DFT results

When bis(ethylcyclopentadienyl)ruthenium adsorbed on a full inhibitor layer of aniline (bound by aniline → C6H6N* + H*; 1.4 per nm²) on SiO$_2$ (amorphous, dried, strained exposed Si, 1.4 free OH/nm²) (surface cell area 1.45 nm²) is calculated with transition-state theory on optB88-vdW//r2SCAN+rVV10 (remark: not checked against measurements; one patch of a glass that a learned potential made; the slab has a lower form; with estimated vibrations), the Arrhenius activation energy of molecular desorption (250 °C) is 1.11 eV, the log10 of the rate constant of molecular desorption in s⁻¹ (150 °C) is 5.0, the log10 of the rate constant of molecular desorption in s⁻¹ (250 °C) is 7.6 and the log10 of the rate constant of molecular desorption in s⁻¹ (350 °C) is 9.3. When triethylaluminium adsorbed on a full inhibitor layer of aniline (bound by aniline → C6H6N* + ½ H2; 2.7 per nm²) on clean (110) facet of W (surface cell area 1.48 nm²) is calculated with transition-state theory on r2SCAN+rVV10 (remark: not checked against measurements; with estimated vibrations), the Arrhenius activation energy of molecular desorption (250 °C) is 1.46 eV, the log10 of the prefactor of molecular desorption in s⁻¹ (250 °C) is 20.4, the log10 of the rate constant of molecular desorption in s⁻¹ (150 °C) is 3.1, the log10 of the rate constant of molecular desorption in s⁻¹ (250 °C) is 6.4 and the log10 of the rate constant of molecular desorption in s⁻¹ (350 °C) is 8.7. We ran transition-state theory on rev-vdW-DF2//r2SCAN+rVV10 on MoCl5 adsorbed on a full inhibitor layer of phenol (bound by phenol → C6H5O* + ½ H2; 5.6 per nm²) on bare TiN(100) (1.78 nm² cell) (remark: not checked against measurements; its electronic state is in doubt; the adsorbed precursor is ionized, so this holds only at about one per cell; with estimated vibrations) and found that its Arrhenius activation energy of molecular desorption (400 °C) is 0.91 eV, its log10 of the rate constant of molecular desorption in s⁻¹ (250 °C) is 8.1, its log10 of the rate constant of molecular desorption in s⁻¹ (400 °C) is 10.0 and its log10 of the rate constant of molecular desorption in s⁻¹ (550 °C) is 11.3. When HfCl4 adsorbed on a full inhibitor layer of aniline (bound by aniline + OH* → C6H6N* + H2O; 4.6 per nm²), less one molecule per cell, on OH-terminated monoclinic HfO$_2$($\bar{1}$11) (2.3 terminal and 2.3 bridging OH nm⁻²) (surface cell area 1.31 nm²) is calculated with transition-state theory on r2SCAN+rVV10 (remark: not checked against measurements; with estimated vibrations), the Arrhenius activation energy of molecular desorption (250 °C) is 0.59 eV, the log10 of the prefactor of molecular desorption in s⁻¹ (250 °C) is 18.4, the log10 of the rate constant of molecular desorption in s⁻¹ (150 °C) is 11.4 and the log10 of the rate constant of molecular desorption in s⁻¹ (250 °C) is 12.7. We ran transition-state theory on optB88-vdW//r2SCAN+rVV10 on bis(cyclopentadienyl)nickel adsorbed on a full inhibitor layer of aniline (bound by aniline → C6H6N* + ½ H2; 1.9 per nm²) on clean (0001) facet of Ru (surface cell area 1.57 nm²) (remark: not checked against measurements; with estimated vibrations) and found that its Arrhenius activation energy of molecular desorption (250 °C) is 0.84 eV, its log10 of the rate constant of molecular desorption in s⁻¹ (150 °C) is 6.7, its log10 of the rate constant of molecular desorption in s⁻¹ (250 °C) is 8.6 and its log10 of the rate constant of molecular desorption in s⁻¹ (350 °C) is 9.9.